Computed values

- Ru2Al3 in I4/mmm, Ga migration by the vacancy mechanism, on Ru's site, paired with a vacancy of Ru: optB86b-vdW on r2SCAN geometries (remark: not checked against measurements) solute-vacancy binding energy (positive if they attract) 0.44 eV
- hexagonal NbSi2 in P6222, vacancy-assisted Co migration, substitutional on the Nb site, paired with V_Nb: PBEsol on r2SCAN geometries (remark: not checked against measurements) solute-vacancy binding energy (positive if they attract) 0.26 eV
- cubic RuSi in Pm-3m, vacancy-assisted Au migration, substitutional on the Ru site, paired with V_Ru: optB86b-vdW on r2SCAN geometries (remark: not checked against measurements; may not be converged with the cell's size) solute-vacancy binding energy (positive if they attract) 0.49 eV
- trigonal W2C in P-31m, vacancy-assisted Be migration, substitutional on the W site, paired with V_W: PBEsol on r2SCAN geometries (remark: not checked against measurements) solute-vacancy binding energy (positive if they attract) 0.13 eV